Al₃BIr₆Y₂ (P6̄m2, no. 187)
functional: PET-OMat-S (machine-learned potential)
remark: doubtful: the cell and its end members may not have kept one structure
ΔE_mix vs. P6/mmm YIr₃B₂ and P6/mmm YIr₃Al₂: 66.89 meV/atom

YIr3AlB (P63/mmc)
functional: LDA
remark: doubtful: it includes the strain energy of another functional's geometry
ΔE_mix vs. P6/mmm YIr₃B₂ and P6/mmm YIr₃Al₂: 198.6 meV/atom